Calculated properties

We ran LAK on r2SCAN geometries on a Zn atom (bonded to 4 O; 2.82 Å from the defect) at an O vacancy holding two H (charge 0; as two H on metals; the missing O was bonded to 1 In, 2 Ga and 1 Zn; nearest metals Ga at 2.0 Å, Ga at 2.2 Å, In at 2.3 Å, Zn at 2.8 Å and Ga at 3.4 Å) in amorphous indium gallium zinc oxide with an atomic ratio of In:Ga:Zn = 2:3:1 (remark: such values missed their lab check; a learned potential made the glass) and found that its C_Q(⁶⁷Zn) is 47.0 MHz. When a chromium-for-gallium substitution (CrGa) in GaN (gallium nitride) (charge -1, spin 2, about C3v symmetry, nucleus: Cr with 4 N at 2.02 to 2.10 Å, part of the defect and with the most spin) is calculated with hybrid DFT (HSE06), the atomic spin population (Voronoi partitioning) is 3.614 electrons, the l = 0 projected spin population in the atom's PAW sphere is 0.031 electrons, the p-orbital spin population in the atom's PAW sphere is 0.059 electrons and the d-orbital spin population in the atom's PAW sphere is 3.404 electrons. We ran HISS on Si2N2O/Si(001) interface with a nearby oxygen vacancy (at a depth of 4.0 Å in amorphous Si2N2O from interface 1, 2-fold coordinated by Si) (remark: one site in one model; a metastable level in HSE06; the same calculation in HSE06 missed its lab check) and found that its +2/+1 CTL with respect to the VBM of Si is 0.43 eV. When gaseous Cr(CO)4(NMe3) (name: tetracarbonyl(trimethylamine)chromium) is calculated with ωB97X-D3(BJ), the net atomic charge of chromium in the Hirshfeld scheme is 0.24 e, the lowest Hirshfeld charge on any carbonyl ligand is -0.16 e, the highest net charge on an individual carbonyl ligand from Hirshfeld population analysis is -0.10 e and the total Hirshfeld charge on trimethylamine (NMe3) is 0.27 e. When sulfur substituting for silicon at the coincidence interface of B20-structure CoSi(001) with body-centered cubic tantalum (110) (one solute atom per 1.15 nm², with Ta strained 2.7% and -3.2% to fit a 6:15 surface-cell match at 1° rotation) is calculated with RPBE (remark: the same calculation in r2SCAN missed its lab check; an idealized interface, with no sites tried inside the Ta; the interface was relaxed in a higher electronic state; the host has moments that may be an artifact; the conductor would break within itself first), the change in Griffith work of interfacial separation per solute atom (Rice-Wang, negative if embrittling), solute on the tantalum fracture surface is -1.85 eV. We ran r2SCAN on HSE06 geometries on Al on Ti's site next to N on O's site in anatase TiO2 [I41/amd] (charge +1, spin 1/2, about Cs symmetry, nucleus: Ti with 6 O at 1.91 to 1.97 Å, 4.3 Å from the atom with the most spin, mean of 2 alike) and found that its nuclear quadrupole coupling constant CQ of ⁴⁷Ti is 11.0 MHz and its atomic spin population (Voronoi partitioning) is 0.001 electrons. We ran r2SCAN+rVV10 on yttrium-doped HfO2 in the polar Pca2_1 phase, Y on 12.5% of cation sites with compensating V_O on 3.12% of O sites (in-plane lattice fixed to the polar phase's (111) plane at 0% biaxial strain, most stable orientation of this phase, one Hf28Y4O62 special quasirandom structure) and found that its cell volume normalized per cation site is 33.92 Å^3 and its mean in-plane stress (tensile positive) is 0.5 GPa. When a substitutional chromium impurity (CrGe) in Ge (at the measured lattice, charge 0, spin 1, about Td symmetry, nucleus: Ge with 4 Ge at 2.44 to 2.45 Å, 4.01 Å from the atom with the most spin, mean of 12 alike) is calculated with r2SCAN on HSE06 geometries (remark: may be spin-contaminated), the atomic spin population (Voronoi partitioning) is -0.011 electrons. We ran HISS on Si-site C complexed with H in the vicinity of the interface between SiO2 and basal-plane 4H-SiC (3.8 Å deep in 4H-SiC, interface 2, C-face (000-1) 4H-SiC/SiO2) (remark: one site in one model; the passivant doesn't stay bonded at the defect; not checked against measurements) and found that its Eb(H) at constant q = 0 (vs. free H atom, Eb > 0 means bound) is 2.02 eV, its energy gained on binding a free H atom with the Fermi level at the top of the 4H-SiC valence band is 3.64 eV and its Eb vs. free H atom (EF = Ev + Eg/2 in 4H-SiC, > 0 if bound) is 2.02 eV. We ran BEEF-vdW on rev-vdW-DF2 geometries on an ordered monolayer of the sulfonic acid C18H38O3S (R-SO3H → RSO3* + ½ H2, R = octadecyl) on pristine Al(111) (remark: not checked against measurements; a thicker slab binds a little more weakly; a small difference, which magnifies errors) and found that its energy change per molecule added on taking the packing density from 3.63 to 4.15 per nm² (negative if energy is released) is -1.3 eV and its energy change per molecule added on taking the packing density from 4.15 to 4.84 per nm² (negative if energy is released) is -1.1 eV. When wurtzite Al0.75Sc0.25N with zirconium substituted on 6.25% of cation sites and a compensating cation-vacancy concentration of 2.08% of cation sites (ε = +2% (biaxial), (0001) film, Al32Sc12Zr3N48 SQS supercell, collective wurtzite-to-wurtzite inversion via the layered-hexagonal geometry) is calculated with r2SCAN+rVV10, the mean anion–cation relative displacement is 0.817 Å and the effective charge per anion over the polarisation reversal path is -3.09 e. When the etch step (*O)3SiF + HCl(g) → (*O)2SiClF + *OH (HCl breaking the Si-O back bond) on α-cristobalite SiO2 (101) slab, NH2 coverage 4.9 nm⁻² (A_cell = 1.63 nm²) is calculated with HSE06-D3(BJ)//r2SCAN+rVV10 with a CCSD(T) cluster correction (remark: r2SCAN+rVV10 missed its lab check on barriers; a proton is already shared or passed in the adsorbed state; the surface is metastable, as it has a lower form), the Ea (from the adsorbed state) is 1.80 eV. We ran LAK on r2SCAN geometries on a Zn atom (bonded to 4 O; 3.10 Å from the defect) at an O vacancy (charge 0; the missing O was bonded to 2 In and 2 Zn; nearest metals In at 1.3 Å, Zn at 2.1 Å, In at 2.4 Å, Zn at 3.1 Å and Zn at 3.1 Å) in amorphous indium gallium zinc oxide with an atomic ratio of In:Ga:Zn = 2:1:3 (remark: such values missed their lab check; a learned potential made the glass) and found that its C_Q(⁶⁷Zn) is 15.9 MHz. When interstitial Ar in FeSi-type RuSi [P213] (with the pure elements as reservoirs) is calculated with rev-vdW-DF2 with HSE06 band edges (remark: an unsure finite-size correction; a lower state may be missing; not checked against measurements), the defect formation energy with EF halfway between the VBM and CBM is 12.15 eV and the most stable charge state with the Fermi level at midgap is 2 e. When graphene with an adsorbed W_4 cluster (unreacted with the surface) is calculated with rev-vdW-DF2 (remark: the same calculation in r2SCAN+rVV10 missed its lab check), the energy of the non-flat (heaped or upright) geometry referenced to the flat-lying geometry is -1.00 eV. When Ga on Zr's site next to Ge on Zr's site in monoclinic ZrO2 [P21/c] (in its lowest form at each charge) is calculated with hybrid DFT (HSE06) (remark: not checked against measurements), the formation energy change ΔE_form at the VBM for defect charge -1 and a -1.5% hydrostatic change in cell volume is -78 meV, the formation energy change ΔE_form at the VBM for defect charge -1 and a +1.5% hydrostatic change in cell volume is 88 meV, the formation enthalpy change of the defect in charge state -1 with -2% equibiaxial strain in the (001) plane, Fermi energy at the valence-band edge is -543 meV, the formation enthalpy change of the defect in charge state -1 with +2% equibiaxial strain in the (001) plane, Fermi energy at the valence-band edge is 340 meV, the change in defect formation energy at -1% strain under uniaxial stress along [100], charge state -1, Fermi level at the VBM is -17 meV and the change in defect formation energy at +1% strain under uniaxial stress along [100], charge state -1, Fermi level at the VBM is 23 meV.